Calculated properties

amorphous InGaZnO4 (cooled at 270 K/ps), O atom (bonded to 2 In, 1 Ga and 1 Zn; 2.97 Å from the defect) at an O vacancy holding one H (charge +1; as H on metal; the missing O was bonded to 2 In and 2 Zn; nearest metals Zn at 2.0 Å, Zn at 2.0 Å, In at 2.1 Å, Zn at 3.2 Å and Ga at 3.3 Å)
functional: r²SCAN
remark: such values missed their lab check; a learned potential made the glass; includes a lasting rearrangement of the glass
quadrupole coupling C_Q of ¹⁷O: 3.11 MHz
field-gradient asymmetry η: 0.47